Simulation summary

B2 nickel beryllide, face: (1 0 0) by r2SCAN => surface energy of the lowest termination of (100) 2.46 J/m², work function of the lowest termination of (100) 3.27 eV